Calculated properties

r2SCAN on r2SCAN+rVV10 geometries run on monoclinic HfO2(-111) hydroxylated to 2.3 bridged and 2.3 terminal OH groups/nm², surface Hf atom (bonded to 6 O, and to 2 F of the adsorbate; 2.0 Å below the adsorbate-free surface's top heavy atom) beside the adsorbed product of the step O-MoF5* + H2O → O-MoF4(OH)* + HF (earlier: MoF6 binds at O-H and loses F as HF), surface concentration Γ = 0.76 nm⁻² (remark: the product may have lower forms) finished: Bader effective charge of hafnium in the ground state = 2.68 e, Bader charge on Hf in the core-hole state, including the charge of the hole = 2.84 e
r2SCAN on r2SCAN+rVV10 geometries run on hydroxylated α-Al2O3(0001) (15.3 bridging OH/nm²), Hf atom (in HfI3; bonded to 3 I, and to 3 O of the surface) of the adsorbed product of the step O-H* + HfI4 → O-HfI3* + HI, surface concentration Γ = 0.73 nm⁻² (remark: the product may have lower forms) finished: Bader effective charge of hafnium in the ground state = 2.35 e, Bader charge on Hf in the core-hole state, including the charge of the hole = 2.24 e, Bader electrons gained by the adsorbate upon core-hole creation (overestimates the charge transfer) = 0.36
DFT-r2SCAN run on TiN(001)/a-HfO2/TiN(001) stack with 5.2 extra O atoms per nm², Hf atom (bonded to 7 O at 2.04 to 2.35 Å; 2.8 Å from the defect's centre; 3.5 Å into the amorphous HfO2 from the electrode's outer plane) at H on O's site (2.6 Å into the amorphous HfO2 from the electrode's outer plane) in a stack (remark: one small model of the interface; the stack has a lower, rebuilt form; atoms move off their sites) finished: Bader atomic charge Q_B(Hf) in the electronic ground state = 2.72 e, core-hole-induced increase in on-site electron occupation for bands within about 1 eV of E_F = 0.38
DFT-r2SCAN run on hafnium zirconate [Pc, No. 7], vacancy–Si complex (V_O–Si_Hf), polar orthorhombic phase, Hf and Zr in alternate (001) planes, charge 0, on the O site with 2 Hf at 2.04 to 2.13 Å and 1 Zr at 2.17 Å, atom: Hf with 6 O at 2.01 to 2.26 Å and 1 Si at 2.92 Å, 2.2 Å from the defect finished: ground-state partial charge on hafnium from Bader analysis = 2.56 e, change in Hf Bader charge relative to the perfect crystal = -0.10 e
r2SCAN+rVV10 run on one hafnium atom on a free-standing graphene sheet with a single carbon vacancy, at its adsorption site finished: Q_B(Hf) = 1.73 e, m_Hirshfeld(Hf) = 0.00 μB, spin moment of the whole cell (N↑ − N↓) = 0 μB, minimum Hf–C separation = 2.02 Å
r2SCAN on r2SCAN+rVV10 geometries run on (101)-oriented α-cristobalite SiO2 with a single-silanol surface concentration of 4.9 × 10¹⁴ cm⁻², Hf atom (in CH3Cl2HfO; bonded to O and 2 Cl, and to 2 O of the surface) of the adsorbed product of the step O-HfCl3* + MeOH → O-HfCl2(OMe)* + HCl (earlier: HfCl4 binds at O-H and loses Cl as HCl), surface concentration Γ = 0.61 nm⁻² (remark: the product may have lower forms) finished: Bader effective charge of hafnium in the ground state = 2.51 e, Bader charge on Hf in the core-hole state, including the charge of the hole = 2.60 e, Bader electrons gained by the adsorbate upon core-hole creation (overestimates the charge transfer) = 0.28
r2SCAN on r2SCAN+rVV10 geometries run on uncovered (110) face of molybdenum, Hf atom (bonded to 4 Cl, and to 4 Mo of the surface) of intact adsorbed HfCl4, surface concentration Γ = 0.89 nm⁻² finished: Bader effective charge of hafnium in the ground state = 1.65 e, Bader charge on Hf in the core-hole state, including the charge of the hole = 1.23 e, Bader electrons gained by the adsorbate upon core-hole creation (overestimates the charge transfer) = 1.29
r2SCAN on r2SCAN+rVV10 geometries run on Si(100)-(2×1) with one OH and one H coadsorbed on each dimer in a non-alternating arrangement along the row, Hf atom (in Cl3Hf; bonded to 3 Cl, and to 2 O of the surface) of the adsorbed product of the step O-H* + HfCl4 → O-HfCl3* + HCl, surface concentration Γ = 0.85 nm⁻² (remark: the product may have lower forms; less sure, as electrons probably drifted into a level that the hole pulls down) finished: Bader charge on Hf in the core-hole state, including the charge of the hole = 2.45 e, Bader electrons gained by the adsorbate upon core-hole creation (overestimates the charge transfer) = 0.39
DFT-r2SCAN run on Hf on Ta's site in amorphous Ta2N, mean over sites (remark: a learned potential made the glass) finished: Q_B(Hf) = 1.57 e, V_Bader(Hf) = 13.0 Å^3, Hf magmom = 0.0 μB, nearest-neighbour distance from Hf = 2.13 Å